Bi₂SbTe₃ in P3̄m1, no. 164, (0001) plane strained biaxially by -2.4%
functional: DFT (LDA)
remark: doubtful
DOS near E_F (about ±0.2 eV): 0.764 states/eV per atom

ScYAlN3 in P3m1, on the lattice of ScInAlN3
functional: DFT (LDA)
DOS near E_F (about ±0.2 eV): 0.011 states/eV per atom

FeCrSi₂ in P2₁, no. 4, +3% uniaxial deformation along [100]
functional: RPBE
DOS near E_F (about ±0.2 eV): 0.869 states/eV per atom
spin polarization P close to the Fermi level: -8.13 %
largest single-site spin moment (m_max): 0.522 μ_B

TaAsCl in P6̄m2, no. 187
functional: DFT (LDA)
DOS near E_F (about ±0.2 eV): 0.440 states/eV per atom